Compound & Space group & System & Theory & Remark & Segregation energy at the lowest site near the fault centre, negative if bound [eV] \\
\hline
SiC & No. 186 & He interstitial at the (6,2) double Shockley stacking fault on the (0001) plane, 4H polytype, Zhdanov numbers counted towards the Si face, charge 0 & r2SCAN (VASP) & not checked against measurements; the roomier sites of the hexagonal layers at the fault's edges weren't tried & 0.569 \\